DFT results

formula	space group	system	theory	theoretical energy band gap [eV]
Fe4YAs2	#136	-	HISS	0.00
Zr2Co2Au	P4/mbm	(100) surface, 10.4 Å film	HSE06	0.00
SnScBa(100) surface	#129	5.0 Å film	PBEsol	0.00
Ni2Pt2Fe(11-20) surface	#160	6.6 Å film	PBEsol	0.00